{"formula": "HfZrPdS₆", "sg": "P1, No. 1", "xc": "PBE0", "remark": "doubtful: it includes the strain energy of another functional's geometry", "Zr₂PdS₆–Hf₂PdS₆ mixing energy (P1̄ endmembers as reference) [meV per atom]": -1.173}